Calculated properties

Compound; Symmetry; System; Theory; Remark; Result
o-HfO2; Pca2_1, orthorhombic; hafnium-site vanadium; r2SCAN with HSE06 band edges; further charges may be stable; "unpaired electrons (charge +1) 0.00; unpaired electrons (charge 0) 1; unpaired electrons (charge -1) 2; unpaired electrons (charge -2) 3"
O12Sc6W; R-3, rhombohedral; tungsten on the scandium site (WSc); r2SCAN with HSE06 band edges; -; "unpaired electrons (charge +3) 0.00; unpaired electrons (charge +2) 1; unpaired electrons (charge +1) 2; unpaired electrons (charge 0) 1; unpaired electrons (charge -1) 0.00; unpaired electrons (charge -2) 1"